Computed values

the gas-phase reaction Sc(NCO)3 → Sc(NCO)2 + NCO by PBE0-D3(BJ) → Sc-N bond distance to the departing ligand in the reactant complex 1.977 angstrom, total Wiberg-Mayer bond order to the dissociating ligand 0.76, relaxed force constant (1/compliance constant) of the scissile bond 277 N/m, Q_Bader(L), L = leaving ligand, reactant geometry -0.71 e, vertical bond dissociation energy, electronic energy only 514 kJ mol⁻¹
gas-phase reaction Sc(hmds)3 → Sc(hmds)2 + hmds, hmds: bis(trimethylsilyl)amido by PBE0-D3(BJ) → Sc-N bond distance to the departing ligand in the reactant complex 2.034 angstrom, total Wiberg-Mayer bond order to the dissociating ligand 0.77, relaxed force constant (1/compliance constant) of the scissile bond 200 N/m, Q_Bader(L), L = leaving ligand, reactant geometry -0.67 e, vertical bond dissociation energy, electronic energy only 521 kJ mol⁻¹
gas-phase reaction ScCl3(NH2Me) → ScCl3 + MeNH2 by PBE0-D3(BJ) → Sc-N bond distance to the departing ligand in the reactant complex 2.234 angstrom, total Wiberg-Mayer bond order to the dissociating ligand 0.42, relaxed force constant (1/compliance constant) of the scissile bond 116 N/m, Q_Bader(L), L = leaving ligand, reactant geometry 0.11 e, vertical bond dissociation energy, electronic energy only 181 kJ mol⁻¹
gas-phase reaction Sc(NH2)3 → Sc(NH2)2 + NH2 by PBE0-D3(BJ) → Sc-N bond distance to the departing ligand in the reactant complex 1.994 angstrom, total Wiberg-Mayer bond order to the dissociating ligand 0.95, relaxed force constant (1/compliance constant) of the scissile bond 265 N/m, Q_Bader(L), L = leaving ligand, reactant geometry -0.68 e, vertical bond dissociation energy, electronic energy only 427 kJ mol⁻¹